First-principles data

1. K2Na3Cl5 [I4/mmm]: GGA-PBEsol formation enthalpy -1.88 eV/atom
2. MgO, (001) surface plane, 8.4 Å thick: GGA-PBEsol specific surface energy 1.02 J/m2 [experiment: surface energy 1.2 J/m² (rock-salt, (001) face)]